DFT results

Task: estimate the rev-vdW-DF2//r2SCAN+rVV10 result for the etch step (*O)2Si(OH)2 + H2O(g) + NH3(g) → (*O)Si(OH)3 + *OH + NH3(g) (H2O breaking the Si-O back bond, with NH3 as the proton's relay) on α-quartz SiO2(0001) with 9.7 geminal silanols per nm² (1.44 nm² cell) (remark: r2SCAN+rVV10 missed its lab check on barriers).
Answer: activation energy from the adsorbed state 1.36 eV, transition state energy ETS referenced to the free reactants 0.25 eV and ΔE‡_rev (adsorbed products → TS) 0.06 eV

Q: What does HSE06-D3(BJ)//r2SCAN+rVV10 give for the etch step (*Si)2SiBr2 + Br(g) → (*Si)SiBr3 + *Si• (Br• breaking the Si-Si back bond; once the site has reacted with 1 HBr) on (111) surface of silicon with one H atop every top-layer Si atom (1.15 nm² cell) (remark: this method missed its lab check on barriers; its electronic state is in doubt; semilocal DFT tends to lower or remove radicals' barriers; the path was followed in a higher electronic state; the saddle covers only a later part of the step)?
A: The barrier height measured from the initial state of the reaction path is -0.06 eV and the overall barrier (largest rise from any state to a later one) is 0.00 eV.

Task: estimate the HSE06-D3(BJ)//r2SCAN+rVV10 result for the reaction N-SiH2(NEt2)* + NH2 → N-SiH(NEt2)* + NH3 (hydrogen abstraction by a radical; following N-H* + SiH2(NEt2)2 → N-SiH2(NEt2)* + HNEt2; the grafted Si is bonded to one NH of the surface) on β-Si3N4(0001) with 6.0 NH2 and 6.0 NH per nm² (1.50 nm² cell) (remark: not checked against measurements).
Answer: activation energy from the adsorbed state 0.05 eV, transition state energy ETS referenced to the non-interacting reactants -0.19 eV, ΔE‡_rev (adsorbed products → TS) 1.05 eV and overall energy barrier including desorption (largest rise from any state to a subsequent one) 0.33 eV

Task: estimate the r2SCAN+rVV10 result for the reaction HfCl3* → HfCl2* + Cl* (further dissociation; following HfCl4 → HfCl3* + Cl*; the grafted Hf is bonded to two Ge of the surface) on bare Ge(100) with asymmetric dimers in a p(2×2) arrangement (1.28 nm² cell) (remark: not checked against measurements).
Answer: activation energy Ea 1.58 eV

Task: estimate the HSE06-D3(BJ)//r2SCAN+rVV10 result for the reaction C-H* + MoO2Cl2 → C-MoO2Cl* + HCl (ligand exchange on a hydrogen-ended surface) on diamond(111), with one H on each top C atom (0.88 nm² cell) (remark: not checked against measurements; its electronic state is in doubt).
Answer: activation energy from the adsorbed state 3.62 eV and overall energy barrier including desorption (largest rise from any state to a later one) 3.62 eV

Task: estimate the rev-vdW-DF2//r2SCAN+rVV10 result for the reaction HfCp2Cl2 → C10H9Cl2Hf* + H* (by C-H scission; HfCp2Cl2 = dichlorobis(cyclopentadienyl)hafnium) at a full inhibitor layer of acetic acid (bound by AcOH → C2H3O2* + ½ H2; 7.4 per nm²), less one molecule per cell, on clean tungsten (110) surface (1.48 nm² cell) (remark: not checked against measurements; from a constrained structure, not a true saddle; its electronic state is in doubt).
Answer: activation barrier from the adsorbed state 4.55 eV

Q: What does rev-vdW-DF2//r2SCAN+rVV10 give for the reaction aniline → NHPh* + H* (by N-H scission) on hydroxylated monoclinic HfO2(-111), with 2.3 terminal OH and 2.3 bridging OH per nm² (1.31 nm² cell) (remark: r2SCAN+rVV10 missed its lab check on barriers; the adsorbed and transition states count from slightly different forms of the surface; the reference surface relaxed to a lower form; the surface rearranged as it relaxed)?
A: The activation barrier from the adsorbed state is 0.88 eV.

Q: What does RPBE//r2SCAN+rVV10 give for the reaction SiH3CH3(g) → SiH3* + CH3* (dissociative adsorption; SiH3 goes to the Ge atom and CH3 to the Si atom) at the two atoms of one dimer (bare Si and bare Ge) on otherwise H-passivated Si(001)-2×1 surface (2.36 nm² cell) (remark: r2SCAN+rVV10 missed its lab check on barriers)?
A: The activation energy from the adsorbed state is 1.41 eV, the relative energy of the transition state (zero = separated reactants) is 1.54 eV, the activation energy of the reverse reaction is 2.95 eV and the overall energy barrier (largest rise from any state to a later one) is 1.54 eV.

Task: estimate the rev-vdW-DF2//r2SCAN+rVV10 result for the ligand transfer Cl* + HCOOH → HCOO* + HCl, which hands HCOO to a top Ni atom (originally bonded to 5 Cl) on NiCl2(10-14) slab (1.44 nm² cell) (remark: r2SCAN+rVV10 missed its lab check on barriers; a lower path may exist).
Answer: activation energy from the adsorbed state 1.15 eV, apparent activation barrier relative to the separated reactants 0.32 eV, barrier for the reverse step, starting from the adsorbed products 0.02 eV and overall barrier including desorption (largest rise from any state to a later one) 1.32 eV

Task: estimate the r2SCAN+rVV10 result for the reaction SiH2(g) → SiH2* (addition to dangling bonds; the Si atom bridges the two sites) at an atom of a step's edge and a top atom bonded to it (bare C and bare Si) on otherwise H-terminated 4H-SiC(0001) with bilayer steps (2.62 nm² cell) (remark: this method missed its lab check on barriers; no saddle was found).
Answer: forward barrier from the beginning of the reaction path 0.00 eV